{"compound": "a single Ir adatom on Ag(110)", "method": "r2SCAN+rVV10", "remark": "this method missed its lab check on barriers; the adatom is metastable, as it's lower once it enters or rearranges the surface; functionals disagree on its spin", "hopping diffusion barrier in the second easiest direction [eV]": 1.889, "barrier for exchange with a surface atom [eV]": 0.220}